Within HSE, ordered In₀.₂₅Ga₀.₇₅As₀.₅P₀.₅ (Amm2, No. 38) is found to have a calculated direct gap Eg,dir of 1.254 eV.